Calculated properties

low-cristobalite SiO$_2$(101) with 4.9 single silanol groups per square nanometre, reaction O-Co(C5H5)* + H2S → O-Co(SH)* + CpH (co-reactant's ligand exchange; following O-H* + CoCp2 → O-Co(C5H5)* + CpH; the grafted Co is bonded to one O and one OH of the surface), 1.63 nm² surface cell by transition-state theory on ωB97M-V//r²SCAN+rVV10 (remark: r2SCAN+rVV10 missed its lab check on barriers; a higher saddle may lie on the way; a spin crossing wasn't calculated; its electronic state is in doubt; the reference surface isn't in its lowest form) → log10(rate/s⁻¹) per free site from the gas at 1 Torr, 100 °C -4.8, log10(rate/s⁻¹) per free site from the gas at 1 Torr, 200 °C -3.5, log10(rate/s⁻¹) per free site from the gas at 1 Torr, 300 °C -2.7, log10(rate/s⁻¹) per free site from the gas at 1 Torr, 400 °C -2.0